Calculated properties

formula; system; functional; remark; energy of the transition structure minus the summed energies of a lone neutral dangling bond, a gas-phase H₂ molecule and a hole at the Si₀.₅Ge₀.₅ VB maximum [eV]; final-state energy EFS measured from the separated neutral dangling bond, gas-phase H₂ and hole at the top of the Si₀.₅Ge₀.₅ valence band [eV]
Ge dangling bond with mixed back-bonding (two Si, one Ge) near SiO₂-covered relaxed Si₀.₅Ge₀.₅(001); 1.4 Å into the Si0.5Ge0.5 from interface 1, total charge +1, reaction: Ge-H + H on an anion → bare Ge + H2; HSE; "one path at one site in one model; this method missed its lab check"; 0.53; 0.14